Formula & Case & Theory & Remark & Result \\
\hline
isolated neutral Zn–Te atom pair & lowest-energy electronic solution found, classical scattering integral over the repulsive part of the pair potential, Te impact on Zn at rest, energy as E_lab & scalar-relativistic r2SCAN & not checked against measurements & elastic stopping cross section at 295 eV 582 eV Å²; elastic stopping cross section at 886 eV 1130 eV Å²; elastic stopping cross section at 2952 eV 2120 eV Å²; elastic stopping cross section at 8855 eV 3340 eV Å² \\
isolated neutral Xe–Ba atom pair & lowest-energy electronic solution found, classical scattering integral over the repulsive part of the pair potential, Ba impact on Xe at rest, energy as E_lab & scalar-relativistic r2SCAN & not checked against measurements & elastic stopping cross section at 205 eV 723 eV Å²; elastic stopping cross section at 614 eV 1280 eV Å²; elastic stopping cross section at 2046 eV 2260 eV Å²; elastic stopping cross section at 6138 eV 3550 eV Å² \\
isolated neutral Rb–Tc atom pair & lowest-energy electronic solution found, classical scattering integral over the repulsive part of the pair potential, Rb impact on Tc at rest, energy as E_lab & scalar-relativistic r2SCAN & not checked against measurements & elastic stopping cross section at 187 eV 444 eV Å²; elastic stopping cross section at 562 eV 851 eV Å²; elastic stopping cross section at 1873 eV 1550 eV Å²; elastic stopping cross section at 5619 eV 2410 eV Å² \\
isolated neutral Te–Xe atom pair & lowest-energy electronic solution found, classical scattering integral over the repulsive part of the pair potential, Xe impact on Te at rest, energy as E_lab & scalar-relativistic r2SCAN & not checked against measurements & elastic stopping cross section at 203 eV 643 eV Å²; elastic stopping cross section at 609 eV 1200 eV Å²; elastic stopping cross section at 2029 eV 2210 eV Å²; elastic stopping cross section at 6087 eV 3500 eV Å² \\
an isolated pair of neutral Li and Tl atoms & lowest electronic state found, classical scattering by the repulsive part of the potential, Tl striking Li at rest, by laboratory energy & scalar-relativistic r2SCAN & not checked against measurements & elastic stopping cross section at 3045 eV 465 eV Å²; elastic stopping cross section at 9135 eV 739 eV Å²; elastic stopping cross section at 30450 eV 1090 eV Å²; elastic stopping cross section at 91349 eV 1380 eV Å² \\
isolated neutral Sc–Pt atom pair & lowest-energy electronic solution found, classical scattering integral over the repulsive part of the pair potential, Pt impact on Sc at rest, energy as E_lab & scalar-relativistic r2SCAN & not checked against measurements & elastic stopping cross section at 534 eV 669 eV Å²; elastic stopping cross section at 1602 eV 1310 eV Å²; elastic stopping cross section at 5339 eV 2490 eV Å²; elastic stopping cross section at 16018 eV 3990 eV Å² \\
isolated neutral O–La atom pair & lowest-energy electronic solution found, classical scattering integral over the repulsive part of the pair potential, O impact on La at rest, energy as E_lab & scalar-relativistic r2SCAN & not checked against measurements; the basis may hold a barely bound electron too tightly & elastic stopping cross section at 3346 eV 266 eV Å² \\
isolated neutral H–Au atom pair & lowest-energy electronic solution found, classical scattering integral over the repulsive part of the pair potential, Au impact on H at rest, energy as E_lab & scalar-relativistic r2SCAN & not checked against measurements & elastic stopping cross section at 19640 eV 232 eV Å²; elastic stopping cross section at 58921 eV 356 eV Å²; elastic stopping cross section at 196403 eV 468 eV Å²; elastic stopping cross section at 589210 eV 518 eV Å² \\